Computed values

Within DFT (PBE), In(Ag) (next to 2 Ag, 2 Cu, 4 Ni and 4 Sn) in AgCuNiSn [Pm, #6] (25% In) is found to have a density of electronic states g(E) within roughly 0.4 eV on either side of the Fermi level of 0.412 states/eV per atom.

Within PET-MAD-S 1.6 (machine-learned potential), TaNbC [P31m] is found to have a K0 of 240 GPa.

Within PBE0@PBE, an ultrathin sheet of Mo3TeSe5 (remark: doubtful) is found to have an EA of 3.02 eV.

Neutral Va(Ge) in a sheet of GeSb2Se2Te2 (28-atom cell) was studied in optB88-vdW (remark: doubtful), where its ionization potential equals 6.00 eV.